DFT results

Crystal	Symmetry	Functional	Calculated E_gap [eV]
orthorhombic intermetallic SrCaSn	Pnma, no. 62	HSE06	0.65